Calculated properties

According to optB88-vdW//rev-vdW-DF2, the reaction cyclo[C(C)CCHCHCH]* → CCHCHCHCC* on Ru(0001) (remark: the same calculation in rev-vdW-DF2 missed its lab check) has a transition-state energy relative to the adsorbed reactant of 0.69 eV.